Calculated properties

Compound, Space group, Case, Theory, Remark, Result, experiment
Cd₄HgS₄Te, Cm, -0.8% biaxial strain in the (001) plane, DFT (PBEsol), doubtful: the gap is so narrow that the bands may be crossed or inverted, calculated smallest direct gap 0.079 eV, -
SrLa₂HfO₆, R3̄, -, HSE06 hybrid DFT, -, bulk modulus 100 GPa, -
AgHgPS₂O₂, C2, -, SG4, -, lowest optical phonon at the zone centre (negative if imaginary) 28.23 cm⁻¹, -
titanium disulfide, Pa3̄, -, GFN1-xTB (tight binding), -, calculated band gap 0.00 eV, "TiS2 (C6 (CdI2 type), P-3m1): optical gap 0.7 eV (298 K, near-stoichiometric, slightly Ti-rich)"